| Crystal | Symmetry | System | Theory | Remark | ΔEf [eV] |
|---|---|---|---|---|---|
| Ag2GaAl6 | #12 | neutral interstitial nitrogen atom (N_i), 27-atom host supercell, chemical potentials taken from the elemental phases | DFT (LDA) | doubtful: it includes the strain energy of another functional's geometry | -1.21 |
| YRuSi | #129 | neutral ruthenium self-interstitial (Ru_i), 24-atom host supercell, chemical potentials taken from the elemental phases | MACE-MPA-0 (machine-learned potential) | - | 1.07 |
| YSc2In3N6 | #99 | neutral scandium-on-indium antisite (Sc_In) (site 1 of 3), 48-atom host supercell, chemical potentials taken from the elemental phases | r2SCAN+D3(BJ)-ATM | - | -4.44 |
| La2Pt2Au | P4/mbm | neutral La vacancy, 30-atom cell, from the pure elements | DFT-PBEsol | - | 4.00 |
| CdGa2Se2Te2 | #1 | neutral gallium monovacancy (V_Ga) (site 2 of 2), 35-atom host supercell, chemical potentials taken from the elemental phases | SevenNet-0 (machine-learned potential) | - | 2.19 |
| VRuCoSi3 | #160 | neutral cobalt monovacancy (v_Co), 24-atom host supercell, chemical potentials taken from the elemental phases | DFT-r2SCAN | - | 2.80 |
| Ti5CN4 | #139 | neutral titanium monovacancy (V_Ti) (next to 4 C and 2 N), 50-atom host supercell, chemical potentials taken from the elemental phases | optB88-vdW | doubtful: it includes the strain energy of another functional's geometry | 5.51 |
| Hf3S2SeTe3 | - | neutral selenium-on-tellurium antisite (Se_Te) in a sheet, 36-atom host supercell, chemical potentials taken from the elemental phases | DFT-HSE06 | doubtful: it includes the strain energy of another functional's geometry | -0.82 |
| Ti5Co | P63/mmc | neutral Co vacancy, 36-atom cell, Ti-rich | DFT (LDA) | doubtful: it includes the strain energy of another functional's geometry | 1.44 |
| VNi7 | Fm-3m | neutral V-on-Ni antisite (next to 12 Ni), 32-atom cell, Ni-rich | r2SCAN+rVV10 | - | -1.14 |
| ZnV2O4 | P3m1 | neutral O interstitial, 42-atom cell, from the pure elements | WC | doubtful: it includes the strain energy of another functional's geometry | -0.86 |
| TiTaSi4 | #22 | neutral titanium monovacancy (V_Ti), 36-atom host supercell, chemical potentials taken from the elemental phases | vdW-DF2 | doubtful: it includes the strain energy of another functional's geometry | 2.82 |
| GaAl7N7As | #6 | neutral aluminum monovacancy (V_Al) (site 1 of 7), 32-atom host supercell, chemical potentials taken from the elemental phases | DFT-PBEsol | - | 6.78 |
| B5N3P2 | #44 | neutral boron-on-phosphorus antisite (B_P), 70-atom host supercell, chemical potentials taken from the elemental phases | DFT-PBEsol | doubtful: the cell isn't fully relaxed | 0.33 |
| Mg2MoPd9 | #123 | neutral molybdenum monovacancy (V_Mo), 48-atom host supercell, chemical potentials taken from the elemental phases | DFT-PBEsol | - | 1.65 |
| ScInGaN3 | #9 | neutral scandium monovacancy (V_Sc), 36-atom host supercell, chemical potentials taken from the elemental phases | OFR2 | doubtful: it includes the strain energy of another functional's geometry | 9.41 |